DFT results

compound  system  method  remark  C 1s core-level shift (CLS) referenced to C with 3 H and one In as bonded neighbors in the free TMIn molecule [eV]  initial-state term of the C 1s BE shift, ref. C bonded to 3 H and In in gaseous InMe3 [eV]  screening part of the carbon 1s chemical shift, ref. C bound to 3 H and In in gaseous TMIn [eV]
α-cristobalite SiO2(101) slab carrying 4.9 OCH3 per nm² of surface  C atom (in C2H6In; bonded to 3 H and In; one of 2 alike) of reacted InMe3 (split into C2H6In (on O) and C2H6 (with CH3 from the slab, with no bond to the surface)), areal coverage of 0.61 per square nanometer  r2SCAN ΔSCF on r2SCAN+rVV10 geometries  not checked against measurements; other products may be lower  -1.10  -0.21  -0.89